Simulation summary

| compound | space group | case | method | result |
|---|---|---|---|---|
| BaSrCa2O2Se2 | P3m1, no. 156 | - | r2SCAN+D3(BJ) | hole eff. mass (directional harmonic avg.) 1.382 m_0 |
| Al3BP3As | Pmm2 | +0.5% biaxial strain in the (001) plane | GFN1-xTB (tight binding) | atomic volume 19.0 Å³/atom |